Simulation summary

| Formula | Case | Method | Remark | E_TS − E(gas-phase reactant) [eV] |
|---|---|---|---|---|
| the reaction Rh(EtCp)(cod)* → Rh(cod)* + (EtCp)* on Rh(211) | cod: 1,5-cyclooctadiene | RPBE//rev-vdW-DF2 | the barrier may be far too high, as the path may not begin at the reactant's lowest pose | 0.70 |
| breakdown of SiH3OH already adsorbed on ruthenium (0001) into SiH3* and OH* | - | rev-vdW-DF2 | this method missed its lab check; it probably has a faster way to split; only an estimate, as no saddle converged; a reactant or product has no intact minimum | -1.75 |
| dissociation of adsorbed CO into adsorbed C and O atoms on Mo(110) with 7.1 preadsorbed CO per nm² | 1.12 nm² cell | optB88-vdW//rev-vdW-DF2 | the same calculation in rev-vdW-DF2 missed its lab check on clean surfaces' barriers; the barrier may be too high, as the path starts above the reactants' lowest state; any barrier to entering the layer is left out | -0.41 |
| reaction Ir(C2H4)2(acac)* → Ir(C2H4)(acac)* + C2H4* on Ir(211) precovered with 4.4 Al per nm² | 1.82 nm² cell, acac: acetylacetonate | r2SCAN+rVV10//rev-vdW-DF2 | the same calculation in rev-vdW-DF2 missed its lab check on clean surfaces' barriers; DFT didn't follow the whole path | -3.56 |